Computed values

Ag4Zn2SnGeS8 [P1] | BEEF-vdW | hole effective mass m_h* harmonically averaged over directions: 0.426 mₑ | excess enthalpy over a mechanical mixture of Pc Ag2ZnSnS4 and Pc Ag2ZnGeS4: 2.141 meV atom⁻¹